Li<sub>4</sub>FeSbTe<sub>2</sub>O<sub>12</sub> (space group P1, triclinic) | r2SCAN+U shifted to the HSE06 gap | refractive index at 589 nm (at 33° from c) 2.03 | refractive index at 589 nm (at 26° from a) 2.04 | refractive index at 589 nm (at 27° from b) 2.06